Computed values

Within r2SCAN+rVV10, GaAlNa2Si4O12 [C2, no. 5] is found to have a mean electron effective mass of 0.44 m_e. Within PBE, In3AlP3As [Cm] is found to have a volume of 25.7 Å³/atom. β-BiKS2(10-10) (7.2 Å film) was studied in PBE+D3, where its ionization energy equals 4.18 eV. aragonite-type SrCO3(001) (12.8 Å film) was studied in PBE, where its calculated smallest direct gap equals 3.527 eV. Within r2SCAN, BaSrZrGeO6 [F-43m] is found to have a lattice constant a of 8.017 Å. A neutral Al interstitial in GaAlBi2 [P3m1] (36-atom cell) was studied in LDA (remark: doubtful), where its density of states within about 0.4 eV of the Fermi level equals 0.142 states/eV per atom. In the lab, undoped Si3N4 (amorphous) shows a band gap of 5.0 eV (298 K). A neutral N vacancy in willemite-II Si3N4 [I-43d] (28-atom cell) was studied in PBE, where its calculated widest gap near the Fermi level equals 1.910 eV and its calculated gap between filled and empty levels equals 0.000 eV. Within PBEsol, Zn2Pb6Se3Te5 [Amm2, no. 38] is found to have a formation energy of -0.33 eV/atom.